Computed values

Q: What does r2SCAN+rVV10 give for a surface O atom (bonded to 3 Hf, and to Hf of the adsorbate; 0.9 Å below the adsorbate-free surface's top heavy atom) beside the adsorbed product of the step O-H* + O-HfBr3* → (O)2HfBr2* + HBr (earlier: HfBr4 binds at O-H and loses Br as HBr) on hydroxylated (-111) face of monoclinic-phase HfO2 bearing 2.3 terminal and 2.3 bridging OH groups per square nanometer (surface coverage 0.76 nm⁻²) (remark: the product may have lower forms)?
A: The shortest bond length O-Hf is 2.09 Å, the longest bond length O-Hf is 2.74 Å and the bond length O-Hf (to the adsorbate) is 2.13 Å.